Formula; Case; Functional; Remark; Nuclear quadrupole coupling constant C_Q of ¹⁷O [MHz]
amorphous InGaZnO4 of low density (5.24 g/cm³); "O atom (bonded to 2 Ga and 1 Zn; 3.16 Å from the defect) at interstitial H (charge -1; as H on metal; nearest metals Zn at 1.7 Å, Zn at 1.8 Å, In at 3.1 Å, In at 3.4 Å and Zn at 3.7 Å)"; HSE06 on r2SCAN geometries; "such values missed their lab check; a learned potential made the glass; the structure isn't a minimum in HSE06; usually not the lowest form at this charge; includes a lasting rearrangement of the glass"; 5.23